At the DFT-r2SCAN level, tetragonal Sc3Ni2B2N3 in #139 shows a mean Bader basin volume (Ni) of 11.0 Å³, a mean Bader basin volume (Sc) of 9.1 Å³, a mean Bader basin volume (B) of 6.3 Å³ and a mean Bader basin volume (N) of 13.8 Å³.

At the r²SCAN+rVV10 level, trigonal Sb2S in #164 shows a mean Bader basin volume (Sb) of 27.9 Å³ and a mean Bader basin volume (S) of 26.4 Å³.

At the DFT-r2SCAN level, D03 Mg3Y in #225 shows a mean Bader basin volume (Y) of 24.1 Å³ and a mean Bader basin volume (Mg) of 24.5 Å³.

At the DFT-r2SCAN level, tetragonal LaFeC2 (lanthanum iron carbide) in #76 shows a mean Bader basin volume (La) of 19.6 Å³, a mean Bader basin volume (Fe) of 13.2 Å³ and a mean Bader basin volume (C) of 11.5 Å³.

According to DFT-r2SCAN, tetragonal ScAgAs2 (scandium silver arsenide) in #129 has a mean Bader basin volume (Sc) of 11.4 Å³, a mean Bader basin volume (Ag) of 17.3 Å³ and a mean Bader basin volume (As) of 23.1 Å³.

According to r²SCAN+rVV10, alpha-technetium(III) chloride has a mean Bader basin volume (Tc) of 12.6 Å³ and a mean Bader basin volume (Cl) of 27.4 Å³.

At the DFT-r2SCAN level, YNb2Si2 in I4/mmm shows a mean Bader basin volume (Y) of 15.4 Å³, a mean Bader basin volume (Nb) of 17.3 Å³ and a mean Bader basin volume (Si) of 22.1 Å³.

According to r²SCAN+rVV10, monoclinic Rb4AgAuP2 (rubidium silver gold phosphide) in #12 has a mean Bader basin volume (Rb) of 28.1 Å³, a mean Bader basin volume (Ag) of 27.9 Å³, a mean Bader basin volume (Au) of 31.7 Å³ and a mean Bader basin volume (P) of 34.6 Å³.

According to DFT-r2SCAN, monoclinic TlTi5Se8 (thallium titanium selenide) in #12 has a mean Bader basin volume (Tl) of 29.4 Å³, a mean Bader basin volume (Ti) of 10.3 Å³ and a mean Bader basin volume (Se) of 28.0 Å³.

At the DFT-r2SCAN level, monoclinic Y3Fe4Ge4 (yttrium iron germanide) in #12 shows a mean Bader basin volume (Y) of 15.2 Å³, a mean Bader basin volume (Fe) of 14.8 Å³ and a mean Bader basin volume (Ge) of 22.6 Å³.

At the DFT-r2SCAN level, monoclinic ordered Sc3Hf0.5Zr1.5 in #11 shows a mean Bader basin volume (Sc) of 16.0 Å³, a mean Bader basin volume (Hf) of 39.1 Å³ and a mean Bader basin volume (Zr) of 34.4 Å³.

At the DFT-r2SCAN level, tetragonal Ca2Ni3IrAs4 (calcium nickel iridium arsenide) in #115 shows a mean Bader basin volume (Ca) of 12.9 Å³, a mean Bader basin volume (Ni) of 13.5 Å³, a mean Bader basin volume (Ir) of 21.6 Å³ and a mean Bader basin volume (As) of 19.4 Å³.